First-principles data

[r²SCAN+rVV10] MgZnSe2 [P-4m2], Au_Zn defect, ordered alloy (remark: the spin is unsure): number of unpaired electrons (q = +1) = 2, number of unpaired electrons (q = 0) = 1, number of unpaired electrons (q = -1) = 0.0, Au site-projected magnetic moment inside the PAW augmentation sphere, defect charge +1 = 0.39 μ_B, Au site-projected magnetic moment inside the PAW augmentation sphere, defect charge 0 = 0.26 μ_B
[r2SCAN meta-GGA] InAl3As4 [P-43m], K_In defect, ordered alloy (remark: the spin is unsure): number of unpaired electrons (q = 0) = 2, number of unpaired electrons (q = -1) = 1, number of unpaired electrons (q = -2) = 0.0, K site-projected magnetic moment inside the PAW augmentation sphere, defect charge 0 = 0.08 μ_B
[r2SCAN meta-GGA] normal spinel MgAl2O4, Ce_Mg defect (remark: the spin is unsure): number of unpaired electrons (q = +2) = 0.0, number of unpaired electrons (q = +1) = 1, number of unpaired electrons (q = 0) = 2, Ce site-projected magnetic moment inside the PAW augmentation sphere, defect charge +1 = 0.96 μ_B, Ce site-projected magnetic moment inside the PAW augmentation sphere, defect charge 0 = 1.36 μ_B
[r²SCAN+rVV10] Al2SbAs [P-4m2], Ca_Al defect, ordered alloy: number of unpaired electrons (q = 0) = 1, number of unpaired electrons (q = -1) = 0.0
[r2SCAN meta-GGA] C-type Y2O3, Fe_Y defect, 8a site, CN = 6 (O), d_avg = 2.28 Å: number of unpaired electrons (q = +2) = 3, number of unpaired electrons (q = +1) = 4, number of unpaired electrons (q = 0) = 5, number of unpaired electrons (q = -1) = 4, number of unpaired electrons (q = -2) = 3, Fe site-projected magnetic moment inside the PAW augmentation sphere, defect charge +2 = 2.84 μ_B
[r2SCAN meta-GGA] HfZrO4 [P-1], Ba_Hf defect, ordered alloy: number of unpaired electrons (q = 0) = 0.0, number of unpaired electrons (q = -1) = 1, number of unpaired electrons (q = -2) = 0.0
[r2SCAN meta-GGA] tetragonal BaTiO3, Pt_Ba defect (remark: the perfect host is probably unstable at 0 K; the spin is unsure): number of unpaired electrons (q = +6) = 0.0, number of unpaired electrons (q = +5) = 1, number of unpaired electrons (q = +1) = 1, number of unpaired electrons (q = 0) = 0.0, Pt site-projected magnetic moment inside the PAW augmentation sphere, defect charge +5 = 0.17 μ_B, Pt site-projected magnetic moment inside the PAW augmentation sphere, defect charge +1 = 0.55 μ_B
[r2SCAN meta-GGA] alpha-quartz GeO2 [P3121], Mn on Ge's site: number of unpaired electrons (q = +2) = 1, number of unpaired electrons (q = +1) = 2, number of unpaired electrons (q = 0) = 3, number of unpaired electrons (q = -1) = 4, Mn site-projected magnetic moment inside the PAW augmentation sphere, defect charge +2 = 0.98 μ_B, Mn site-projected magnetic moment inside the PAW augmentation sphere, defect charge +1 = 1.70 μ_B
[r2SCAN meta-GGA] PbZrO3 [Pbam], Hf on Pb's site, on the 4g site with 4 O neighbours at a mean 2.50 Å (remark: the spin is unsure): number of unpaired electrons (q = +2) = 0.0, number of unpaired electrons (q = 0) = 0.0, number of unpaired electrons (q = -1) = 1, Hf site-projected magnetic moment inside the PAW augmentation sphere, defect charge -1 = 0.02 μ_B
[r2SCAN meta-GGA] HfSiO4 [I41/amd], Sc_Si defect (remark: the spin is unsure): number of unpaired electrons (q = +2) = 1, number of unpaired electrons (q = +1) = 0.0, number of unpaired electrons (q = -1) = 0.0
[r2SCAN meta-GGA] tetragonal PbTiO3 [P4mm], Ir on Pb's site (remark: the spin is unsure): number of unpaired electrons (q = +3) = 0.0, number of unpaired electrons (q = +2) = 3, number of unpaired electrons (q = +1) = 2, number of unpaired electrons (q = 0) = 1, number of unpaired electrons (q = -1) = 0.0, Ir site-projected magnetic moment inside the PAW augmentation sphere, defect charge +2 = 1.84 μ_B
[r2SCAN meta-GGA] anosovite-type Ta3N5, Sr_Ta defect, Wyckoff position 4c, coordinated by 6 N at an average distance of 2.08 Å: number of unpaired electrons (q = +1) = 0.0, number of unpaired electrons (q = 0) = 1, number of unpaired electrons (q = -1) = 0.0, number of unpaired electrons (q = -3) = 0.0
[r2SCAN meta-GGA] alpha-CaF2, Ag_i defect (remark: the spin is unsure; a lower state may be missing): number of unpaired electrons (q = +2) = 1, number of unpaired electrons (q = +1) = 0.0, Ag site-projected magnetic moment inside the PAW augmentation sphere, defect charge +2 = 0.55 μ_B
[r2SCAN meta-GGA] ZrSiO4 [I41/amd], Au on Zr's site (remark: the spin is unsure): number of unpaired electrons (q = +3) = 0.0, number of unpaired electrons (q = +1) = 0.0, number of unpaired electrons (q = 0) = 1, number of unpaired electrons (q = -1) = 0.0, number of unpaired electrons (q = -2) = 1, number of unpaired electrons (q = -3) = 0.0
[r2SCAN meta-GGA] Si2CN4 [Aea2], Cr on Si's site: number of unpaired electrons (q = +2) = 0.0, number of unpaired electrons (q = +1) = 1, number of unpaired electrons (q = 0) = 2, number of unpaired electrons (q = -1) = 3, number of unpaired electrons (q = -2) = 4, Cr site-projected magnetic moment inside the PAW augmentation sphere, defect charge +1 = 1.06 μ_B
[r2SCAN meta-GGA] MgZn3Se4 [P-43m], Zr on Mg's site, an ordered alloy (remark: the spin is unsure): number of unpaired electrons (q = +2) = 0.0, number of unpaired electrons (q = +1) = 1, number of unpaired electrons (q = 0) = 2, Zr site-projected magnetic moment inside the PAW augmentation sphere, defect charge +1 = 0.66 μ_B, Zr site-projected magnetic moment inside the PAW augmentation sphere, defect charge 0 = 1.18 μ_B
[r²SCAN+rVV10] rhombohedral Bi2Se3, Mn_Bi defect: number of unpaired electrons (q = +1) = 3, number of unpaired electrons (q = 0) = 4, number of unpaired electrons (q = -1) = 5, Mn site-projected magnetic moment inside the PAW augmentation sphere, defect charge +1 = 3.47 μ_B, Mn site-projected magnetic moment inside the PAW augmentation sphere, defect charge 0 = 3.99 μ_B, Mn site-projected magnetic moment inside the PAW augmentation sphere, defect charge -1 = 4.40 μ_B
[r2SCAN meta-GGA] α-AlF3 [R-3c], Pb_Al defect: number of unpaired electrons (q = +1) = 0.0, number of unpaired electrons (q = 0) = 1, number of unpaired electrons (q = -1) = 0.0, Pb site-projected magnetic moment inside the PAW augmentation sphere, defect charge 0 = 0.40 μ_B
[r2SCAN meta-GGA] ferroelectric LiNbO3 [R3c], Ag on Li's site (remark: the spin is unsure): number of unpaired electrons (q = +4) = 0.0, number of unpaired electrons (q = +3) = 1, number of unpaired electrons (q = +1) = 1, number of unpaired electrons (q = 0) = 0.0, Ag site-projected magnetic moment inside the PAW augmentation sphere, defect charge +3 = 0.30 μ_B, Ag site-projected magnetic moment inside the PAW augmentation sphere, defect charge +1 = 0.45 μ_B
[r2SCAN meta-GGA] zinc-blende GeSi [F-43m], Ce on Si's site (remark: the spin is unsure): number of unpaired electrons (q = 0) = 2, Ce site-projected magnetic moment inside the PAW augmentation sphere, defect charge 0 = 1.05 μ_B
[r²SCAN+rVV10] 3R-MoS2 [R3m], Li_Mo defect (remark: the spin is unsure): number of unpaired electrons (q = 0) = 1, number of unpaired electrons (q = -3) = 0.0, Li site-projected magnetic moment inside the PAW augmentation sphere, defect charge 0 = 0.00 μ_B
[r2SCAN meta-GGA] InAlP2 [P-4m2], Sn_Al defect: number of unpaired electrons (q = +1) = 0.0, number of unpaired electrons (q = 0) = 1
[r2SCAN meta-GGA] ScAl7N8 [Cm], Mo_i defect, ordered alloy (remark: the spin is unsure; a lower state may be missing): number of unpaired electrons (q = -1) = 1
[r²SCAN+rVV10] In4AsP3 [P-43m], Ni_i defect, ordered alloy (remark: a lower state may be missing): number of unpaired electrons (q = +1) = 1, number of unpaired electrons (q = 0) = 0.0, Ni site-projected magnetic moment inside the PAW augmentation sphere, defect charge +1 = 0.65 μ_B
[r2SCAN meta-GGA] GaAl3P4 [P-43m], Li_Al defect, ordered alloy (remark: the spin is unsure): number of unpaired electrons (q = +4) = 0.0, number of unpaired electrons (q = 0) = 2, number of unpaired electrons (q = -1) = 1, number of unpaired electrons (q = -2) = 0.0
[r2SCAN meta-GGA] yttrium aluminum garnet (Y3Al5O12), Fe_Y defect: number of unpaired electrons (q = +1) = 4, number of unpaired electrons (q = 0) = 5, number of unpaired electrons (q = -1) = 4, number of unpaired electrons (q = -2) = 3, Fe site-projected magnetic moment inside the PAW augmentation sphere, defect charge +1 = 3.67 μ_B, Fe site-projected magnetic moment inside the PAW augmentation sphere, defect charge 0 = 4.12 μ_B
[r2SCAN meta-GGA] α-BeO, Au_i defect (remark: the spin is unsure; a lower state may be missing; the guest may have taken a host atom's site): number of unpaired electrons (q = -1) = 0.0
[r2SCAN meta-GGA] InAl3P4 [P-43m], Mo_In defect, ordered alloy (remark: the spin is unsure): number of unpaired electrons (q = +1) = 2, number of unpaired electrons (q = -1) = 0.0, Mo site-projected magnetic moment inside the PAW augmentation sphere, defect charge +1 = 1.64 μ_B